First-principles data

crystal  system  theory  remark  result
low-density amorphous InGaZnO4 (5.53 g/cm³)  In atom (with a share of the trapped electrons; neighbours O at 2.15, 2.15, 2.27 and 2.45 Å; nearest metal In at 2.97 Å; 3.25 Å from the defect) at interstitial H (charge -1; as a hydroxyl; nearest metals Ga at 2.4 Å, In at 2.6 Å, In at 2.7 Å, Ga at 2.7 Å and Ga at 2.9 Å)  LAK on r2SCAN geometries  such values missed their lab check, which had only other elements; a learned potential made the glass; metals trap two of the electrons, and in HSE06 such forms are almost never as stable as charge +1  ¹¹⁵In nuclear quadrupole coupling constant (C_Q) -248 MHz; electric field gradient asymmetry parameter 0.61
bare (0001) face of ruthenium  reaction HBpin → B(pin)* + H* (HBpin = pinacolborane), 1.01 nm² cell  RPBE//r2SCAN+rVV10  r2SCAN+rVV10 missed its lab check on barriers; a higher saddle may lie on the way  transition-state energy relative to the separated reactants 0.04 eV; largest barrier from any local minimum along the path -0.02 eV